Calculated properties

crystal & case & method & remark & result \\
\hline
amorphous HfO$_2$ with 6.7 F/nm² & reaction HfCl4* → Hf vacancy + HfCl4(g) at a top Hf atom (originally bonded to 5 F and 1 O), 1.19 nm^2 surface supercell & r²SCAN+rVV10 & not checked against measurements; a state may be metastable; one patch of a glass that a learned potential made; the surface is metastable, as it has a lower form & desorption energy (E$_{des}$) of the etch product 4.06 eV \\
a free-standing (-111) film of 8 cation layers cut from monoclinic (P21/c) Hf0.5Zr0.5O2 & Hf and Zr in alternate planes, with 4 × (O replaced by 2 F) on each face per 44 Å² cell & r²SCAN+rVV10 & not checked against measurements & effective coordination number in cation layer 7, counted from the surface with the higher vacuum level 6.8; effective coordination number in cation layer 8, counted from the surface with the higher vacuum level 6.7 \\
amorphous ternary oxide containing indium and zinc in a mole ratio of 2 to 1 & O atom (bonded to 3 In and 1 Zn at 2.03 to 2.23 Å), quenched, defect-free, sample ID 2 & HSE06 on r²SCAN geometries & such values missed their lab check; a learned potential made the glass & ¹⁷O NMR quadrupolar coupling parameter C_Q 3.18 MHz \\
thermal Ru ALD (precursor: Ru(acac)2(CO)$_2$, reactant: CH$_3$CH(CH$_3$)OH, substrate: Ru(0001)) & doses: 10 Pa for 2 s then 100 Pa for 10 s, with 5 s purges, acac: acetylacetonate & a mean-field microkinetic model on rev-vdW-DF2 (worse than guessing on published processes) & this model missed its lab check; the model has no sink for the precursor's carbon, so any that stays limits growth; no growth of Ru, with solid C favoured; that may be false, as this functional puts deposition too far uphill & net Ru GPC at 100 °C 0.00 atoms/nm²; net Ru GPC at 200 °C 0.00 atoms/nm²; net Ru GPC at 300 °C 0.00 atoms/nm²; net Ru GPC at 400 °C 0.00 atoms/nm² \\